{"formula": "cesium cerium bismuth sulfide (Cs3CeBi2S6)", "sg": "C2/m", "xc": "r2SCAN+rVV10", "sizes of spin moments (with spin-orbit coupling, Ce) [μB]": 0.99, "net spin moment (with spin-orbit coupling) [μB per formula unit]": 0.99}
{"formula": "strontium magnesium silicide (SrMgSi2)", "sg": "Pnma", "xc": "DFT (r2SCAN)", "volume [Å³/atom]": 22.7}